Calculated properties

compound; system; theory; remark; result
amorphous In-Ga-Zn oxide (In:Ga:Zn = 5:1:6); O atom (neighbours Zn at 1.90 Å (which has 4 O), In at 2.10 Å (6 O), In at 2.16 Å (6 O)), defect-free, quenched sample 2, 1 eV broadening, energy scale calibrated to ZnO's measured peak; r2SCAN with half a core hole; "such values missed their lab check; a learned potential made the glass"; "onset of the O K-edge absorption (where the cross-section reaches 0.25 Mb) 531.22 eV; centroid of the O K-edge absorption (over 528 to 548 eV) 538.34 eV; peak energy of the O K-edge absorption (1st of 2 peaks) 533.7 eV; peak energy of the O K-edge absorption (2nd of 2 peaks) 538.2 eV"
a-InGaZnO (In:Ga:Zn = 3:1:1); O atom (neighbours Ga at 1.81 Å (which has 5 O), In at 2.13 Å (6 O), In at 2.18 Å (6 O)), pristine structure from quench run 1, 1 eV line broadening, absolute energy scale set by the measured peak of ZnO; r2SCAN with a full core hole; "such values missed their lab check; a learned potential made the glass"; "onset of the O K-edge absorption (where the cross-section reaches 0.25 Mb) 532.21 eV; centroid of the O K-edge absorption (over 528 to 548 eV) 538.16 eV; peak energy of the O K-edge absorption (1st of 2 peaks) 534.3 eV; peak energy of the O K-edge absorption (2nd of 2 peaks) 537.8 eV"
InGaZnO4 (amorphous); O atom (neighbours Ga at 1.80 Å (which has 4 O), Ga at 1.88 Å (5 O), Zn at 1.92 Å (5 O)), pristine structure from quench run 1, 1 eV line broadening, absolute energy scale set by the measured peak of ZnO; r2SCAN with a full core hole; "such values missed their lab check; a learned potential made the glass"; "onset of the O K-edge absorption (where the cross-section reaches 0.25 Mb) 532.57 eV; centroid of the O K-edge absorption (over 528 to 548 eV) 538.97 eV; peak energy of the O K-edge absorption (1st of 3 peaks) 534.7 eV; peak energy of the O K-edge absorption (2nd of 3 peaks) 537.7 eV; peak energy of the O K-edge absorption (3rd of 3 peaks) 539.9 eV"
a-InGaZnO (In:Ga:Zn = 4:2:3); "O atom (of a hydroxyl; neighbours In at 2.08 Å (which has 6 O), In at 2.18 Å (5 O), Zn at 2.27 Å (5 O); H at 1.010 Å; 1.01 Å from the defect) at interstitial H (charge +1; as a hydroxyl; nearest metals Zn at 2.5 Å, Zn at 2.5 Å, In at 2.5 Å, Ga at 2.8 Å and Ga at 2.8 Å), spectrum broadened by 1 eV, photon energies calibrated using the experimental ZnO peak"; r2SCAN with a full core hole; "such values missed their lab check; a learned potential made the glass"; "onset of the O K-edge absorption (where the cross-section reaches 0.25 Mb) 532.55 eV; centroid of the O K-edge absorption (over 528 to 548 eV) 539.70 eV; peak energy of the O K-edge absorption (1st of 2 peaks) 533.3 eV; peak energy of the O K-edge absorption (2nd of 2 peaks) 540.1 eV"
a-InGaZnO (In:Ga:Zn = 2:1:2); O atom (neighbours Zn at 1.94 Å (which has 4 O), Ga at 1.96 Å (5 O), Zn at 2.03 Å (6 O), Zn at 2.07 Å (5 O)), pristine structure from quench run 3, 1 eV line broadening, absolute energy scale set by the measured peak of ZnO; r2SCAN with a full core hole; "such values missed their lab check; a learned potential made the glass"; "onset of the O K-edge absorption (where the cross-section reaches 0.25 Mb) 532.50 eV; centroid of the O K-edge absorption (over 528 to 548 eV) 538.71 eV; peak energy of the O K-edge absorption (1st of 2 peaks) 534.8 eV; peak energy of the O K-edge absorption (2nd of 2 peaks) 539.8 eV"
amorphous In-Ga oxide (In:Ga = 3:1); "O atom (neighbours In at 2.14 Å (which has 5 O), In at 2.18 Å (6 O), In at 2.29 Å (4 O), In at 2.34 Å (6 O); 2.76 Å from the defect) at an O vacancy (charge 0; the missing O was bonded to 3 In; nearest metals In at 1.7 Å, In at 2.0 Å, In at 2.1 Å, In at 3.7 Å and In at 3.7 Å), 1 eV broadening, energy scale calibrated to ZnO's measured peak"; r2SCAN with half a core hole; "such values missed their lab check; a learned potential made the glass; the structure isn't a minimum in HSE06; it may ionize in a larger cell"; "onset of the O K-edge absorption (where the cross-section reaches 0.25 Mb) 530.92 eV; centroid of the O K-edge absorption (over 528 to 548 eV) 537.65 eV; peak energy of the O K-edge absorption (1st of 3 peaks) 533.4 eV; peak energy of the O K-edge absorption (2nd of 3 peaks) 535.1 eV; peak energy of the O K-edge absorption (3rd of 3 peaks) 536.9 eV"
a-InGaZnO (In:Ga:Zn = 1:3:2); O atom (neighbours Ga at 1.88 Å (which has 4 O), Ga at 1.91 Å (4 O), Ga at 1.96 Å (5 O)), pristine structure from quench run 4, 1 eV line broadening, absolute energy scale set by the measured peak of ZnO; r2SCAN with a full core hole; "such values missed their lab check; a learned potential made the glass"; "onset of the O K-edge absorption (where the cross-section reaches 0.25 Mb) 532.81 eV; centroid of the O K-edge absorption (over 528 to 548 eV) 538.85 eV; peak energy of the O K-edge absorption (1st of 3 peaks) 534.3 eV; peak energy of the O K-edge absorption (2nd of 3 peaks) 538.4 eV; peak energy of the O K-edge absorption (3rd of 3 peaks) 544.6 eV"
a-InGaZnO (In:Ga:Zn = 4:1:1); "O atom (neighbours Ga at 1.86 Å (which has 4 O), Zn at 2.03 Å (4 O), Zn at 2.07 Å (4 O), In at 2.30 Å (4 O); 2.62 Å from the defect) at an O vacancy (charge 0; the missing O was bonded to 1 In, 1 Ga and 2 Zn; nearest metals Ga at 1.6 Å, In at 1.7 Å, Zn at 2.4 Å, Zn at 2.5 Å and Zn at 3.5 Å), spectrum broadened by 1 eV, photon energies calibrated using the experimental ZnO peak"; r2SCAN with a full core hole; "such values missed their lab check; a learned potential made the glass"; "onset of the O K-edge absorption (where the cross-section reaches 0.25 Mb) 532.29 eV; centroid of the O K-edge absorption (over 528 to 548 eV) 538.43 eV; peak energy of the O K-edge absorption (1st of 2 peaks) 533.9 eV; peak energy of the O K-edge absorption (2nd of 2 peaks) 535.8 eV"
a-InGaZnO (In:Ga:Zn = 1:1:2); O atom (neighbours Ga at 1.82 Å (which has 4 O), Zn at 1.90 Å (5 O), Zn at 2.03 Å (4 O), Zn at 2.22 Å (5 O)), pristine structure from quench run 4, 1 eV line broadening, absolute energy scale set by the measured peak of ZnO; r2SCAN with a full core hole; "such values missed their lab check; a learned potential made the glass"; "onset of the O K-edge absorption (where the cross-section reaches 0.25 Mb) 532.35 eV; centroid of the O K-edge absorption (over 528 to 548 eV) 538.92 eV; peak energy of the O K-edge absorption (1st of 3 peaks) 534.9 eV; peak energy of the O K-edge absorption (2nd of 3 peaks) 538.3 eV; peak energy of the O K-edge absorption (3rd of 3 peaks) 543.8 eV"
a-InGaZnO (In:Ga:Zn = 3:1:2); "O atom (neighbours Zn at 1.97 Å (which has 3 O), Zn at 2.00 Å (4 O), Zn at 2.09 Å (4 O), In at 2.10 Å (5 O); 2.43 Å from the defect) at an O vacancy (charge 0; the missing O was bonded to 2 In and 2 Zn; nearest metals Zn at 1.7 Å, In at 2.0 Å, Zn at 2.3 Å, In at 2.5 Å and In at 3.2 Å), spectrum broadened by 1 eV, photon energies calibrated using the experimental ZnO peak"; r2SCAN with a full core hole; "such values missed their lab check; a learned potential made the glass; it may ionize in a larger cell"; "onset of the O K-edge absorption (where the cross-section reaches 0.25 Mb) 531.44 eV; centroid of the O K-edge absorption (over 528 to 548 eV) 538.58 eV; peak energy of the O K-edge absorption (1st of 3 peaks) 533.9 eV; peak energy of the O K-edge absorption (2nd of 3 peaks) 541.7 eV; peak energy of the O K-edge absorption (3rd of 3 peaks) 544.7 eV"
amorphous InZnO_x (In/Zn = 1/3); O atom (neighbours Zn at 1.98 Å (which has 4 O), In at 2.10 Å (5 O), In at 2.13 Å (5 O), In at 2.40 Å (6 O)), pristine structure from quench run 1, 1 eV line broadening, absolute energy scale set by the measured peak of ZnO; LAK with a full core hole on r2SCAN geometries; "such values missed their lab check; a learned potential made the glass"; "onset of the O K-edge absorption (where the cross-section reaches 0.25 Mb) 531.74 eV; centroid of the O K-edge absorption (over 528 to 548 eV) 538.20 eV; peak energy of the O K-edge absorption (the only peak) 536.4 eV"
amorphous In-Ga-Zn oxide (In:Ga:Zn = 2:2:1); O atom (neighbours Ga at 1.85 Å (which has 4 O), Ga at 1.85 Å (4 O), In at 2.15 Å (5 O)), defect-free, quenched sample 4, 1 eV broadening, energy scale calibrated to ZnO's measured peak; r2SCAN with a full core hole; "such values missed their lab check; a learned potential made the glass"; "onset of the O K-edge absorption (where the cross-section reaches 0.25 Mb) 532.53 eV; centroid of the O K-edge absorption (over 528 to 548 eV) 538.78 eV; peak energy of the O K-edge absorption (1st of 4 peaks) 534.2 eV; peak energy of the O K-edge absorption (2nd of 4 peaks) 537.4 eV; peak energy of the O K-edge absorption (3rd of 4 peaks) 539.9 eV; peak energy of the O K-edge absorption (4th of 4 peaks) 546.7 eV"
amorphous InZnO_x (In/Zn = 1/1); O atom (neighbours Zn at 2.16 Å (which has 4 O), Zn at 2.27 Å (4 O), In at 2.30 Å (5 O), In at 2.35 Å (6 O), In at 2.40 Å (6 O)), pristine structure from quench run 4, 1 eV line broadening, absolute energy scale set by the measured peak of ZnO; r2SCAN with half a core hole; "such values missed their lab check; a learned potential made the glass"; "onset of the O K-edge absorption (where the cross-section reaches 0.25 Mb) 530.87 eV; centroid of the O K-edge absorption (over 528 to 548 eV) 537.60 eV; peak energy of the O K-edge absorption (1st of 2 peaks) 532.6 eV; peak energy of the O K-edge absorption (2nd of 2 peaks) 537.0 eV"
a-InGaZnO (In:Ga:Zn = 5:1:3); "O atom (of a hydroxyl; neighbours Zn at 2.01 Å (which has 4 O), In at 2.17 Å (5 O), In at 2.30 Å (6 O); H at 1.002 Å; 1.0 Å from the defect) at interstitial H (charge +1; as a hydroxyl; nearest metals Zn at 2.2 Å, Ga at 2.5 Å, In at 2.7 Å, In at 2.7 Å and In at 2.7 Å), spectrum broadened by 1 eV, photon energies calibrated using the experimental ZnO peak"; r2SCAN with a full core hole; "such values missed their lab check; a learned potential made the glass; the structure isn't a minimum in HSE06"; "onset of the O K-edge absorption (where the cross-section reaches 0.25 Mb) 533.12 eV; centroid of the O K-edge absorption (over 528 to 548 eV) 539.52 eV; peak energy of the O K-edge absorption (1st of 2 peaks) 536.0 eV; peak energy of the O K-edge absorption (2nd of 2 peaks) 539.9 eV"
a-InGaZnO (In:Ga:Zn = 10:1:1); O atom (neighbours In at 2.13 Å (which has 5 O), In at 2.15 Å (6 O), In at 2.19 Å (5 O), Zn at 2.24 Å (4 O)), pristine structure from quench run 2, 1 eV line broadening, absolute energy scale set by the measured peak of ZnO; r2SCAN with a full core hole; "such values missed their lab check; a learned potential made the glass"; "onset of the O K-edge absorption (where the cross-section reaches 0.25 Mb) 531.63 eV; centroid of the O K-edge absorption (over 528 to 548 eV) 538.22 eV; peak energy of the O K-edge absorption (1st of 2 peaks) 533.8 eV; peak energy of the O K-edge absorption (2nd of 2 peaks) 537.4 eV"
a-InGaZnO (In:Ga:Zn = 1:3:6); O atom (neighbours Zn at 1.92 Å (which has 4 O), Zn at 1.94 Å (5 O), In at 2.08 Å (5 O)), pristine structure from quench run 2, 1 eV line broadening, absolute energy scale set by the measured peak of ZnO; r2SCAN with a full core hole; "such values missed their lab check; a learned potential made the glass"; "onset of the O K-edge absorption (where the cross-section reaches 0.25 Mb) 531.46 eV; centroid of the O K-edge absorption (over 528 to 548 eV) 538.18 eV; peak energy of the O K-edge absorption (1st of 2 peaks) 535.1 eV; peak energy of the O K-edge absorption (2nd of 2 peaks) 541.1 eV"
amorphous In-Ga-Zn oxide (In:Ga:Zn = 1:2:1); O atom (neighbours Ga at 1.85 Å (which has 4 O), Ga at 1.86 Å (5 O), In at 2.23 Å (6 O)), defect-free, quenched sample 1, 1 eV broadening, energy scale calibrated to ZnO's measured peak; LAK with a full core hole on r2SCAN geometries; "such values missed their lab check; a learned potential made the glass"; "onset of the O K-edge absorption (where the cross-section reaches 0.25 Mb) 532.10 eV; centroid of the O K-edge absorption (over 528 to 548 eV) 538.50 eV; peak energy of the O K-edge absorption (1st of 2 peaks) 533.5 eV; peak energy of the O K-edge absorption (2nd of 2 peaks) 537.3 eV"
amorphous In2O3; O atom (neighbours In at 1.99 Å (which has 5 O), In at 2.06 Å (6 O), In at 2.11 Å (6 O)), defect-free, quenched sample 3, 1 eV broadening, energy scale calibrated to ZnO's measured peak; LAK with a full core hole on r2SCAN geometries; "such values missed their lab check; a learned potential made the glass"; "onset of the O K-edge absorption (where the cross-section reaches 0.25 Mb) 531.56 eV; centroid of the O K-edge absorption (over 528 to 548 eV) 538.52 eV; peak energy of the O K-edge absorption (1st of 4 peaks) 533.2 eV; peak energy of the O K-edge absorption (2nd of 4 peaks) 536.2 eV; peak energy of the O K-edge absorption (3rd of 4 peaks) 538.0 eV; peak energy of the O K-edge absorption (4th of 4 peaks) 545.5 eV"
amorphous Ga2O3; O atom (neighbours Ga at 1.77 Å (which has 4 O), Ga at 1.80 Å (5 O)), defect-free, quenched sample 4, 1 eV broadening, energy scale calibrated to ZnO's measured peak; LAK with a full core hole on r2SCAN geometries; "such values missed their lab check; a learned potential made the glass"; "onset of the O K-edge absorption (where the cross-section reaches 0.25 Mb) 531.91 eV; centroid of the O K-edge absorption (over 528 to 548 eV) 538.75 eV; peak energy of the O K-edge absorption (1st of 3 peaks) 533.6 eV; peak energy of the O K-edge absorption (2nd of 3 peaks) 539.5 eV; peak energy of the O K-edge absorption (3rd of 3 peaks) 544.2 eV"